{"compound": "N on O's site near the interface of SiO2 on Si(001)", "system": "0.5 Å into the amorphous SiO2 from interface 2, at a site bonded to 2 Si", "method": "r2SCAN meta-GGA", "remark": "one site in one model; the same calculation in HSE06 missed its lab check", "ε(0/-1) − E_VBM, Si [eV]": 0.02}